Computed values

Compound	Symmetry	Functional	Result
Yb₂CaO₄	Pnma, #62	r2SCAN meta-GGA	average partial charge on calcium by Bader partitioning 1.58 e; average partial charge on ytterbium by Bader partitioning 2.09 e; average partial charge on oxygen by Bader partitioning -1.44 e
NbMgLaCaO₆	Cm, #8	r2SCAN meta-GGA	rigidity modulus 79.7 GPa; Young's modulus 203 GPa; Poisson's ratio (μ) 0.28; crystallographic density D_x 5.29 g/cm^3; bulk modulus (K) 149 GPa; elastic anisotropy (universal index) 0.12